DFT results

- CON6(013) (Pnma, #62): r²SCAN+rVV10 surface energy 0.13 J/m^2
- potassium tungsten selenide (K2WSe4) (Pnma, #62), (111) surface plane: r²SCAN+rVV10 surface energy 0.24 J/m^2
- LiMgN (F-43m), (331) surface: DFT-r2SCAN (remark: may be polar) surface energy 1.39 J/m^2
- Nb-Co-Ga compound Nb2Co3Ga (P63/mmc, #194), (11-20) surface plane: DFT-r2SCAN surface energy 2.45 J/m^2